Simulation summary

When hexagonal titanium silicide Ti$_{5}$Si$_{3}$ [P6$_{3}$/mcm, hexagonal] (Mn$_{5}$Si$_{3}$-type crystal, [2-1-10] tensile test, cell otherwise free to relax) is calculated with GGA-PBEsol, the tensile stress (true) at 15% extension is 25.8 GPa, the tensile stress (true) at 17.5% extension is 27.8 GPa, the tensile stress (true) at 20% extension is 28.7 GPa, the tensile stress (true) at 22.5% extension is 28.2 GPa and the tensile stress (true) at 25% extension is 25.8 GPa.
We ran r²SCAN on NiAl3 [Pnma] (cementite-type structure, axes c < a < b, in tension along [100], other stresses relaxed) and found that its tensile stress (true) at 15% extension is 12.8 GPa.
When an ordered alloy with Si on 1 of 16 Cu sites in Cu [Fm-3m] (neutral Cu15Si cell of symmetry Im-3m, in tension along [110], other stresses relaxed) is calculated with r²SCAN, the tensile stress (true) at 10% extension is 4.14 GPa.
When an ordered alloy with As on 1 of 16 Mo sites in Mo [Im-3m] (neutral Mo15As cell of symmetry Pm-3m, in tension along [100], other stresses relaxed) is calculated with RPBE, the tensile stress (true) at 15% extension is 20.7 GPa.
We ran r²SCAN on tetragonal ZrAl$_{3}$ intermetallic [I4/mmm, tetragonal] (D0₂₃ structure, uniaxial tension along [001], all other stresses relaxed) (remark: past the first instability in r2SCAN) and found that its tensile stress (true) at 15% extension is 20.7 GPa, its tensile stress (true) at 17.5% extension is 21.3 GPa, its tensile stress (true) at 20% extension is 21.2 GPa and its tensile stress (true) at 22.5% extension is 18.9 GPa.
We ran GGA-PBEsol on AlN [F-43m] (in tension along [111], other stresses relaxed) and found that its tensile stress (true) at 15% extension is 41.6 GPa, its tensile stress (true) at 16.2% extension is 41.2 GPa and its tensile stress (true) at 17.5% extension is 40.0 GPa.
We ran r²SCAN on an ordered alloy with sulfur at a site fraction x = 1/16 on the tungsten sublattice of W [Im-3m, cubic] (cell formula W$_{15}$S, SG P4mm, charge 0, tensile axis [100], other σ$_{ij}$ = 0) (remark: the cell distorts with no load, and only one orientation of that was followed) and found that its tensile stress (true) at 11.2% extension is 23.3 GPa, its tensile stress (true) at 12.5% extension is 23.0 GPa, its tensile stress (true) at 15% extension is 23.0 GPa, its tensile stress (true) at 17.5% extension is 23.0 GPa and its tensile stress (true) at 20% extension is 22.1 GPa.
We ran GGA-PBEsol on rhombohedral GeTe [R3m, rhombohedral] (polar rhombohedral structure, in uniaxial strain normal to (11-20), lateral lattice held) (remark: past the first instability in r2SCAN) and found that its tensile stress (true) at 6% extension is 5.23 GPa, its tensile stress (true) at 9% extension is 7.05 GPa, its tensile stress (true) at 12% extension is 8.39 GPa, its tensile stress (true) at 15% extension is 9.29 GPa, its tensile stress (true) at 18% extension is 9.82 GPa and its tensile stress (true) at 21% extension is 10.1 GPa.
When Ni2Al3 [P-3m1] (D513 structure, in tension along [0001], other stresses relaxed) is calculated with GGA-PBEsol, the tensile stress (true) at 1% extension is 2.66 GPa, the tensile stress (true) at 2.5% extension is 6.30 GPa, the tensile stress (true) at 5% extension is 11.1 GPa, the tensile stress (true) at 7.5% extension is 14.8 GPa, the tensile stress (true) at 10% extension is 17.7 GPa and the tensile stress (true) at 12.5% extension is 19.7 GPa.
We ran GGA-PBEsol on cubic Ru [Fm-3m, cubic] (under [210] uniaxial tensile stress) and found that its tensile stress (true) at 1% extension is 4.28 GPa, its tensile stress (true) at 2.5% extension is 10.3 GPa and its tensile stress (true) at 5% extension is 19.8 GPa.
We ran GGA-PBEsol on hexagonal zinc sulfide ZnS [P6$_{3}$mc, hexagonal] (wurtzite-type, stretched along [0001] with transverse and shear stresses relaxed to zero) and found that its tensile stress (true) at 1% extension is 1.28 GPa, its tensile stress (true) at 2.5% extension is 3.18 GPa, its tensile stress (true) at 5% extension is 6.20 GPa, its tensile stress (true) at 7.5% extension is 8.99 GPa, its tensile stress (true) at 10% extension is 11.4 GPa and its tensile stress (true) at 12.5% extension is 13.0 GPa.
We ran r²SCAN on cubic BP [F-43m, cubic] (under [111] uniaxial tensile stress) and found that its tensile stress (true) at 1% extension is 4.17 GPa, its tensile stress (true) at 2.5% extension is 10.0 GPa, its tensile stress (true) at 5% extension is 18.7 GPa, its tensile stress (true) at 7.5% extension is 25.8 GPa, its tensile stress (true) at 10% extension is 31.3 GPa and its tensile stress (true) at 12.5% extension is 34.9 GPa.
When cubic ruthenium silicide RuSi [Pm-3m, cubic] (uniaxial tension along [111] superimposed on a constant hydrostatic pressure of 8 GPa, other stress components relaxed, stress and strain relative to the hydrostatic state) is calculated with RPBE (remark: past the first instability in r2SCAN), the tensile stress (true) at 10% extension is 16.9 GPa, the tensile stress (true) at 12.5% extension is 19.0 GPa, the tensile stress (true) at 15% extension is 20.5 GPa, the tensile stress (true) at 17.5% extension is 21.3 GPa, the tensile stress (true) at 20% extension is 21.8 GPa and the tensile stress (true) at 22.5% extension is 22.1 GPa.
When an ordered alloy with arsenic at a site fraction x = 1/16 on the germanium sublattice of Ge [Fd-3m, cubic] (cell formula Ge$_{15}$As, SG F-43m, charge 0, tensile axis [111], other σ$_{ij}$ = 0) is calculated with r²SCAN, the tensile stress (true) at 1% extension is 0.93 GPa, the tensile stress (true) at 2.5% extension is 2.52 GPa, the tensile stress (true) at 5% extension is 5.00 GPa, the tensile stress (true) at 7.5% extension is 7.28 GPa, the tensile stress (true) at 10% extension is 9.27 GPa and the tensile stress (true) at 12.5% extension is 11.0 GPa.
When cubic beryllium telluride BeTe [F-43m, cubic] (under [111] uniaxial tensile stress) is calculated with GGA-PBEsol, the tensile stress (true) at 15% extension is 11.0 GPa, the tensile stress (true) at 16.2% extension is 10.9 GPa and the tensile stress (true) at 17.5% extension is 10.6 GPa.
When cubic Mo$_{3}$Al intermetallic [Pm-3n, cubic] (Cr$_{3}$Si-type crystal, [111] tensile test, cell otherwise free to relax) is calculated with RPBE, the tensile stress (true) at 1% extension is 2.58 GPa, the tensile stress (true) at 2.5% extension is 6.26 GPa, the tensile stress (true) at 5% extension is 11.9 GPa, the tensile stress (true) at 7.5% extension is 16.8 GPa, the tensile stress (true) at 10% extension is 21.0 GPa and the tensile stress (true) at 12.5% extension is 24.4 GPa.